When PbCdSnS$_3$ (P3m1) is calculated with HSE06 (remark: without LO-TO splitting), the top zone-centre optical mode is 251 cm^-1.

When Fr$_5$CuO$_2$Te (P4/mmm) (-1% (110) biaxial strain) is calculated with PET-MAD-S 1.6 (machine-learned potential) (remark: without LO-TO splitting), the top zone-centre optical mode is 647 cm^-1.